First-principles data

RPBE//rev-vdW-DF2 run on dissociation of adsorbed SiH3OC(CH3)(CHC(CH3)(O)) into acac* and SiH3* on Ru(10-11), acac: acetylacetonate (remark: the path may rise further; it probably has a faster way to split; only an estimate, as no saddle converged) finished: apparent activation barrier, referenced to the gas-phase reactant = -0.02 eV
rev-vdW-DF2 run on reaction Rh(EtCp)(cod)* → Rh(EtCp)* + cod* on Rh(211) precovered with 11.2 H per nm², 1.78 nm² cell, cod: 1,5-cyclooctadiene (remark: this method missed its lab check on clean surfaces' barriers; the barrier may be too high, as the path starts above the reactants' lowest state; a lower path, on which other bonds change too, may exist; DFT didn't follow the whole path) finished: apparent activation barrier, referenced to the gas-phase reactant = -0.82 eV
RPBE//rev-vdW-DF2 run on the reaction HCOOH* → CHOH* + O* on Mo(321) precovered with 5.4 I per nm², 1.11 nm² cell (remark: the layer rearranges into a higher form than its reference, and a lower one may exist; any barrier to entering the layer is left out) finished: apparent activation barrier, referenced to the gas-phase reactant = 1.01 eV